{"compound": "WGe", "space_group": "P4/nmm", "method": "SCAN", "remark": "doubtful: it includes the strain energy of another functional's geometry", "ΔE_f [eV per atom]": 0.1}
{"compound": "Rb2SnSeTe", "space_group": "P21/m", "method": "PBEsol", "ΔE_f [eV per atom]": -0.8}
{"compound": "GaAl3P3As", "space_group": "P3m1", "method": "PBEsol+D3(BJ)", "ΔE_f [eV per atom]": -0.4}
{"compound": "NbMoAl6", "space_group": "Cmmm", "method": "PBEsol", "ΔE_f [eV per atom]": -0.4}
{"compound": "MgYRh2Sn2", "space_group": "P-3m1", "method": "HSE06", "ΔE_f [eV per atom]": -0.8}
{"compound": "SnV3S5Te3", "space_group": "#156", "method": "MACE-MPA-0 (machine-learned potential)", "remark": "doubtful: it includes the strain energy of another functional's geometry", "ΔE_f [eV per atom]": -0.5}
{"compound": "HfZr5C3N3", "space_group": "#8", "method": "r2SCAN", "ΔE_f [eV per atom]": -1.4}
{"compound": "LaPd3B", "space_group": "#221", "method": "HSE06", "ΔE_f [eV per atom]": -0.7}
{"compound": "Rh2Cu7", "space_group": "#162", "method": "PBEsol", "ΔE_f [eV per atom]": 0.0}
{"compound": "H3PS4", "space_group": "#8", "method": "rev-vdW-DF2", "ΔE_f [eV per atom]": -0.2}
{"compound": "SnMn3STe3", "space_group": "#156", "method": "SevenNet-l3i5 (machine-learned potential)", "ΔE_f [eV per atom]": -0.2}
{"compound": "WHf2SSe5", "space_group": "Cm", "method": "r²SCAN+D3(BJ)", "ΔE_f [eV per atom]": -1.1}
{"compound": "WSnPtS6", "space_group": "#156", "method": "PET-OMat-S (machine-learned potential)", "remark": "doubtful: it includes the strain energy of another functional's geometry", "ΔE_f [eV per atom]": -0.4}
{"compound": "Hf2TaGe6", "space_group": "#21", "method": "r2SCAN", "ΔE_f [eV per atom]": -0.4}
{"compound": "SnSi4O9", "space_group": "C2", "method": "HSE06", "ΔE_f [eV per atom]": -2.6}
{"compound": "PbGaBO4", "space_group": "#62", "method": "PBEsol+D3(BJ)", "remark": "doubtful: it includes the strain energy of another functional's geometry", "ΔE_f [eV per atom]": -2.0}
{"compound": "HgGeS", "space_group": "#63", "method": "TM", "remark": "doubtful: it includes the strain energy of another functional's geometry", "ΔE_f [eV per atom]": -0.1}
{"compound": "PbHgTe2", "space_group": "#38", "method": "MS-PBEl", "remark": "doubtful: it includes the strain energy of another functional's geometry", "ΔE_f [eV per atom]": -0.1}
{"compound": "BaAl2SnO6", "space_group": "P4/mmm", "method": "PBEsol", "ΔE_f [eV per atom]": -2.4}
{"compound": "TiPt7", "space_group": "I4/mmm", "method": "PBEsol", "ΔE_f [eV per atom]": -0.5}
{"compound": "TaMnRh6", "space_group": "#123", "method": "mBEEF", "remark": "doubtful: it includes the strain energy of another functional's geometry", "ΔE_f [eV per atom]": -0.4}
{"compound": "ordered LiIn0.5Ga0.5SeTe", "space_group": "#5", "method": "PBEsol", "ΔE_f [eV per atom]": -0.7}
{"compound": "LaAg5", "space_group": "#216", "method": "PBEsol", "ΔE_f [eV per atom]": -0.2}
{"compound": "ZrS2O8", "space_group": "C2/m", "method": "rev-vdW-DF2", "ΔE_f [eV per atom]": -1.9, "expt.": "ZrS2O8 (Pnma): formation enthalpy -2217.1 kJ/mol (298 K)"}